Computed values

low-density non-crystalline InGaZnO4 (mass density 5.24 g/cm³), In atom (bonded to 4 O; to 5 O without the defect; 2.72 Å from the defect) at an O vacancy holding two H (charge +2; as one H on metal and a hydroxyl; the missing O was bonded to 2 In and 2 Zn; nearest metals Zn at 1.9 Å, Zn at 2.0 Å, In at 2.3 Å, In at 2.7 Å and Ga at 3.5 Å) by r2SCAN (remark: not checked against measurements; a learned potential made the glass; without the cell's charged background, about 0.2 eV higher per unit of positive charge; with the core hole its sign may differ) -> initial-state In 1s binding-energy shift (relative to its element's mean in the defect-free film) 0.15 eV, initial-state In 1s binding-energy shift (relative to the same atom without the defect) 0.30 eV